DFT results

[DD-RSH-CAM with spin-orbit coupling] LiSr4BiTe3 (No. 57): computed excess of the least direct gap over the band gap by DD-RSH-CAM = 0.00 eV
[DD-RSH-CAM with spin-orbit coupling] ZnV2O6 (No. 64): computed excess of the least direct gap over the band gap by DD-RSH-CAM = 0.01 eV
[DD-RSH-CAM with spin-orbit coupling] AlHfF7 (P21/c): computed excess of the least direct gap over the band gap by DD-RSH-CAM = 0.00 eV
[DD-RSH-CAM with spin-orbit coupling] TaNCl2 (No. 12): computed excess of the least direct gap over the band gap by DD-RSH-CAM = 0.29 eV
[DD-RSH-CAM] Mg2C3 (C2/m): computed excess of the least direct gap over the band gap by DD-RSH-CAM = 0.77 eV
[DD-RSH-CAM with spin-orbit coupling] Sr4YO4N (No. 87): computed excess of the least direct gap over the band gap by DD-RSH-CAM = 0.00 eV
[DD-RSH-CAM] Ca6Dy4As6S3 (No. 12) (remark: 4f levels left out): computed excess of the least direct gap over the band gap by DD-RSH-CAM = 0.10 eV
[DD-RSH-CAM with spin-orbit coupling] HfS3 (No. 11): computed excess of the least direct gap over the band gap by DD-RSH-CAM = 0.04 eV